Simulation summary

Compound & Space group & System & Functional & Remark & Result \\
\hline
Ti$_{6}$NiAs$_{2}$ & - & thin film exposing the (10$\bar{1}$0) face, about 12 Å thick (on the ordered crystal's own axes), with Zr for the outermost Ti & DFT-r2SCAN & doubtful & vacuum work function 3.5 eV \\
tetragonal Tl$_{2}$SeBr$_{6}$ & #87 & - & DFT-HSE06 & - & calculated minimum direct band gap 2.929 eV \\
trigonal Sr$_{3}$Ta$_{2}$TiO$_{9}$ & #164 & neutral strontium monovacancy (site 2 of 2), 30-atom cell & HSEsol & - & DOS near E$_{F}$ (about ±0.4 eV) 0.184 states/eV per atom \\
monoclinic NbW$_{3}$S$_{7}$Se & #8 & neutral sulfur monovacancy (site 6 of 7), 24-atom cell & vdW-DF3-opt1 & - & DOS near E$_{F}$ (about ±0.4 eV) 0.192 states/eV per atom \\
Pb3S2I2 & - & (110) film, about 12 Å thick (on the ordered crystal's own axes), with Sr for the outermost Pb & HSEsol & - & calculated minimum direct band gap 2.364 eV \\
Cd3Hg2Zn3S8 & P3m1 & neutral S vacancy (site 3 of 8), 48-atom cell & DFT-PBEsol & - & average nearest-neighbor outward relaxation at the defect site -0.583 Å; displacement d$_{max}$ of the most displaced host atom 0.612 Å \\
tetragonal Ca$_{2}$Pd$_{4}$ZnGe$_{3}$ & #115 & - & r2SCAN+SOC & - & DOS near E$_{F}$ (about ±0.4 eV) 0.477 states/eV per atom \\
cubic HfV$_{2}$O$_{7}$ & #205 & germanium substitutional on oxygen (next to 2 V), 1 in 28 & DFT-HSE06 & doubtful: differences from other cells or methods may come from unequal k-meshes, smearings or other settings & largest single-site spin moment (m$_{max}$) 0.509 μ_B \\
triclinic Sb$_{2}$SeTe$_{2}$ & #2 & chlorine substitutional on selenium (6-fold site), 1 in 6 & rev-vdW-DF2 & - & calculated HOMO-LUMO energy gap ΔE$_{HL}$ 0.000 eV \\
YHf4Ru5 & P4/mmm & (110) surface, 6.9 Å film & DFT-HSE06 & - & vacuum work function 4.2 eV \\
monoclinic W$_{3}$Mo$_{2}$S$_{7}$Se$_{3}$ & #8 & free-standing 2D crystal, 1 layer & r2SCAN+D3(BJ) & - & avg. NN distance r$_{NN}$ 2.426 Å; thickness d from the bottommost to the topmost atom 3.369 Å; a 3.210 Å; unit cell dimension b 27.78 Å \\
rhombohedral VCoSi (11$\bar{2}$0) & #166 & 7.5 Å film & r2SCAN+rVV10 & doubtful & magnetic moment per atom 0.3 μB/atom \\
rhombohedral Ti$_{2}$Fe$_{3}$Ge$_{2}$ & #160 & neutral germanium interstitial, 28-atom cell, from the pure elements & DFT-PBEsol & - & E$_{f}$ -0.7 eV \\
trigonal MgZn$_{5}$Te$_{6}$ & #156 & arsenic substitutional on tellurium (site 5 of 6), 1 in 18 & PBEsol+D3(BJ) & - & calculated HOMO-LUMO energy gap ΔE$_{HL}$ 0.000 eV \\
YZr5Zn6 & Immm & - & HISS & - & DOS near E$_{F}$ (about ±0.4 eV) 0.431 states/eV per atom \\
triclinic In$_{3}$AsS$_{3}$ & #1 & tin substitutional on arsenic, 1 in 4 & r2SCAN+D3(BJ) & doubtful: the moment doesn't fit the electron count, so bands are partly filled on this k-mesh & M$_{tot}$ per cell 0.671 μ_B; largest single-site spin moment (m$_{max}$) 0.115 μ_B \\
monoclinic Zr$_{6}$NbMoC$_{8}$ & #12 & neutral niobium-on-zirconium antisite (site 3 of 3), 48-atom cell & DFT-HSE06 & - & DOS near E$_{F}$ (about ±0.4 eV) 0.185 states/eV per atom \\
monoclinic MgSnGeO$_{3}$ & #8 & - & DFT-r2SCAN & - & strong-absorption onset (α = 10 μm⁻¹) 2.736 eV; reflectance at 589 nm 18.35 %; real part of the complex refractive index at 589 nm 2.499; absorption index k at 589 nm 0.000; real part of the complex refractive index at 193 nm 1.695; absorption index k at 193 nm 1.078 \\
orthorhombic MnFeB$_{3}$ (001) & #63 & 7.4 Å film & PBEsol+DMFT & - & largest persistent d-electron local moment in the paramagnet 2.569 μ_B; largest instantaneous d-shell magnetic moment 2.962 μ_B \\
triclinic BiSbP$_{2}$S$_{2}$ & #1 & - & evGW@r2SCAN & - & calculated VBM–CBM gap 1.6 eV \\
tetragonal Rh$_{5}$InAl$_{4}$ & #123 & - & vdW-DF3-opt2 & doubtful: it includes the strain energy of another functional's geometry & E$_{f}$ -0.9 eV atom⁻¹ \\
trigonal FrK$_{2}$H$_{3}$ (11$\bar{2}$0) & #164 & 6.2 Å film & DFT-PBEsol & - & specific surface energy 0.3 J m-2 \\
cubic BaMoO$_{3}$ & - & potassium substitutional on barium, 1 in 8 & r2SCAN+SOC & doubtful & DOS near E$_{F}$ (about ±0.4 eV) 0.364 states/eV per atom \\
rhombohedral La$_{2}$BiTe (11$\bar{2}$0) & #166 & 6.9 Å film & DFT-r2SCAN & - & DOS near E$_{F}$ (about ±0.2 eV) 0.457 states/eV per atom \\